Simulation summary

With GFN1-xTB (tight binding), we obtain for SnSiGe2 [P3m1] (at 3 GPa) an atomic volume of 24.5 Å³ per atom.
With r²SCAN, we obtain for rhombohedral SrCaNCl [R-3m, No. 166] an atomic volume of 20.9 Å³ per atom.